{"compound": "a free-standing (111) film of 2 cation layers cut from monoclinic (P21/c) HfO2", "system": "with 4 H2O taken up on each face per 49 Å² cell", "method": "r2SCAN+rVV10", "remark": "not checked against measurements", "mean bond length in cation layer 1 (counted from the surface, mean of both faces) [Å]": 2.126}